intermetallic Hf4RhCu (P4/mmm); r2SCAN meta-GGA; unscreened intraband plasma energy 3.83 eV; lowest unscreened intraband plasma energy over electric-field directions 2.78 eV; first (lowest) plasmon energy 16.37 eV; solar absorptivity of the opaque material 42 %; T_vis of a 10 nm film 23 %; width of the hyperbolic region 0.00 eV
lanthanum yttrium magnesium nitride (LaY2MgN) (P4/mmm); r2SCAN meta-GGA; unscreened intraband plasma energy 2.98 eV; lowest unscreened intraband plasma energy over electric-field directions 2.81 eV; first (lowest) plasmon energy 5.86 eV; solar absorptivity of the opaque material 50 %; T_vis of a 10 nm film 27 %; width of the hyperbolic region 0.00 eV
intermetallic Ta2NbRu (P4/mmm); r2SCAN meta-GGA; unscreened intraband plasma energy 5.50 eV; lowest unscreened intraband plasma energy over electric-field directions 4.52 eV; first (lowest) plasmon energy 22.29 eV; plasmonic figure of merit −ε′/ε″ at 633 nm 0.08; solar absorptivity of the opaque material 37 %; T_vis of a 10 nm film 19 %
intermetallic Sr2Mg6Ag3 (P-62m); r2SCAN meta-GGA; unscreened intraband plasma energy 5.14 eV; lowest unscreened intraband plasma energy over electric-field directions 4.78 eV; first (lowest) plasmon energy 8.73 eV; plasmonic figure of merit −ε′/ε″ at 633 nm 2.3; solar absorptivity of the opaque material 18 %; T_vis of a 10 nm film 43 %
intermetallic Cu2AgZn2 (P4/mbm); r2SCAN meta-GGA; unscreened intraband plasma energy 7.13 eV; lowest unscreened intraband plasma energy over electric-field directions 6.72 eV; first (lowest) plasmon energy 11.05 eV; plasmonic figure of merit −ε′/ε″ at 633 nm 0.68; solar absorptivity of the opaque material 27 %; T_vis of a 10 nm film 25 %
intermetallic Mg5Pt4Au (P4/mmm); r2SCAN meta-GGA; unscreened intraband plasma energy 6.61 eV; lowest unscreened intraband plasma energy over electric-field directions 6.12 eV; first (lowest) plasmon energy 15.97 eV; plasmonic figure of merit −ε′/ε″ at 633 nm 0.78; solar absorptivity of the opaque material 26 %; T_vis of a 10 nm film 26 %
strontium gallium silicide (Sr2GaSi2) (C2/m); r2SCAN meta-GGA; unscreened intraband plasma energy 2.36 eV; lowest unscreened intraband plasma energy over electric-field directions 1.57 eV; first (lowest) plasmon energy 12.58 eV; solar absorptivity of the opaque material 56 %; T_vis of a 10 nm film 34 %; width of the hyperbolic region 0.00 eV
intermetallic Rh2FeAl (P4/mmm); r2SCAN meta-GGA; unscreened intraband plasma energy 2.60 eV; lowest unscreened intraband plasma energy over electric-field directions 1.85 eV; first (lowest) plasmon energy 19.46 eV; solar absorptivity of the opaque material 44 %; T_vis of a 10 nm film 15 %; width of the hyperbolic region 0.00 eV